Calculated properties

According to DD-PBE0 + transition-state theory with r2SCAN prefactors, H at an interstitial site in amorphous In-Ga-Zn oxide (In:Ga:Zn = 1:4:1 at. ratio) (N = 174 atoms, sample 5) (remark: a learned potential made the glass; the activation energy is too high, to judge by measurements) has an Ea of defect diffusion in charge state +1, 100–400 °C of 1.57 eV and a log10 of the diffusion prefactor in cm²/s (charge +1, 100 to 400 °C) of -0.7. According to ωB97M-V//ωB97X-D3(BJ), the Cl⁺ + Sn + 2e⁻ channel in the electron ionization of gas-phase SnCl (remark: not checked against measurements; an atom's spin-orbit lowering may be too small) has a thermochemical onset at 0 K of 16.87 eV.